DFT results

strontium gallium nitride (SrGaN) (space group P4/nmm) / vdW-DF2 (remark: doubtful: it includes the strain energy of another functional's geometry) / formation energy -0.70 eV per atom
CaPtAl (space group Pbcm), (010) surface, 3.8 Å film / r2SCAN+SOC / density of states within about 0.2 eV of the Fermi level 0.626 states/eV per atom
Al5 As4 In2 P3 (space group R3m), Sn incorporated on the P sublattice (next to 4 Al), 1/9 substitution / PET-OMat-S+D3(BJ) (machine-learned potential) / substitution energy 2.34 eV
Nb1 Se5 Te3 W3 (space group Cm), neutral Se vacancy (site 1 of 5), 24 atoms/cell / HSE03 / density of states within about 0.4 eV of the Fermi level 0.247 states/eV per atom